Calculated properties

ZrTi2In5 (I4/mmm), (100) surface, 6.4 Å film by GGA-PBEsol => surface energy 1.33 J/m²